Simulation summary

At the r²SCAN level, Al1 Ni2 Zn1 (P4/mmm) shows a resistivity ρ_a at T = 300 K of 7.7 micro-ohm cm and a ρ_c(300 K) of 8.2 micro-ohm cm.
At the r²SCAN level, CrB-type HfAl (Cmcm) shows a resistivity ρ_a at T = 300 K of 15 micro-ohm cm, a resistivity ρ_b at T = 300 K of 41 micro-ohm cm and a ρ_c(300 K) of 35 micro-ohm cm.
At the r²SCAN level, Al2 C2 Ta1 Ti3 (P3m1) shows a resistivity ρ_a at T = 300 K of 16 micro-ohm cm and a ρ_c(300 K) of 46 micro-ohm cm.
According to r²SCAN, Sr3In11 (Immm) has a resistivity ρ_a at T = 300 K of 34 micro-ohm cm, a resistivity ρ_b at T = 300 K of 44 micro-ohm cm and a ρ_c(300 K) of 35 micro-ohm cm.